According to PBEsol (partly with r2SCAN force constants) + T-matrix and Boltzmann transport, Hf substituting for Si (Hf(Si)) in 4H-SiC (4H polytype, quasi-cubic (k) Si site, neutral, 1e20 defects/cm³, averaged over directions) (remark: the same calculation in r2SCAN missed its lab check; from a small supercell, whose images affect the defect strongly) has a κ_lat(200 K) of 169 W/mK, a κ_lat(400 K) of 103 W/mK and a κ_lat(600 K) of 76.1 W/mK.